According to DFT-r2SCAN, O diffusion along the Σ13 (510)[001] symmetric tilt grain boundary in bcc Mo (remark: this method missed its lab check) has a substitutional O energy relative to the most stable O site there of 1.05 eV and an energy of the O interstitial relative to the lowest-energy O configuration there of 0.00 eV.